DFT results

crystal  system  method  remark  mean anion–cation relative displacement [Å]  effective charge per anion over the polarisation reversal path [e]
Ti-alloyed polar Pca2₁ HfO$_{2}$ with Ti on 12.5% of cation sites  (111) layer under equibiaxial strain of +2%, one Hf$_{28}$Ti$_{4}$O$_{64}$ special quasi-random cell, domain-wall-free polarization reversal through the tetragonal phase  r2SCAN+rVV10  the tetragonal structure is distorted  0.481  -1.92
polar orthorhombic (Pca21) Hf0.5Zr0.5O2 with Ge on 3.12% of the cation sites and Ti on 3.12% of the cation sites  stress-free, one quasi-random Hf15Zr15GeTiO64 cell, uniform polarization reversal with the polar and spacer layers swapping roles  r2SCAN+rVV10  -  0.523  -1.95
polar orthorhombic (Pca21) Hf0.5Zr0.5O2 with Sc on 3.12% of the cation sites and F on 1.56% of the anion sites  stress-free, one quasi-random Zr16Hf15ScO63F cell, uniform polarization reversal through the tetragonal structure  r2SCAN+rVV10  -  0.570  -1.92
wurtzite GaN with 12.5% Li and 25% Zr on the cation sublattice  0 GPa, one Ga$_{30}$Zr$_{12}$Li$_{6}$N$_{48}$ quasirandom supercell, spatially uniform +P to −P switching through P6_3/mmc  r2SCAN+rVV10  -  1.095  -3.02
wz-Al$_{0.75}$Sc$_{0.25}$N with Zr and compensating vacancies on 6.25% and 2.08% of the cation lattice sites, respectively  (0001) film, +1% biaxial strain, Al$_{32}$Sc$_{12}$Zr$_{3}$N$_{48}$ SQS cell, homogeneous polarization switching via the h-BN-like structure  r2SCAN+rVV10  -  0.893  -3.06
polar orthorhombic (Pca21) Hf0.5Zr0.5O2 with Er on 6.25% of the cation sites and compensating vacancies on 1.56% of the O sites  (111) film at 0% biaxial strain, one quasi-random Hf15Zr15Er2O63 cell, uniform polarization reversal with oxygen crossing the cation planes, through Pbcm  r2SCAN+rVV10  -  0.706  -2.02
wurtzite Al$_{0.67}$Sc$_{0.33}$N with 2.08% Zn and 2.08% Ti on the cation sublattice  0 GPa, one Al$_{30}$Sc$_{16}$TiZnN$_{48}$ quasirandom supercell, spatially uniform +P to −P switching through P6_3/mmc  r2SCAN+rVV10  -  1.036  -3.03
wurtzite ZnO with Ca on 25% of the cation sites  (0001) film at +3% biaxial strain, one quasi-random Zn36Ca12O48 cell, uniform polarization reversal through the layered hexagonal structure  r2SCAN+rVV10  -  0.813  -2.14
wurtzite Zn0.67Mg0.33O with Ca on 8.33% of the cation sites  stress-free, one quasi-random Zn28Mg16Ca4O48 cell, uniform polarization reversal through the layered hexagonal structure  r2SCAN+rVV10  -  1.158  -2.01